First-principles data

PdAuSnSb (space group P3m1), (11-20) surface, 6.3 Å film | PBEsol | specific surface energy: 0.90 J m⁻²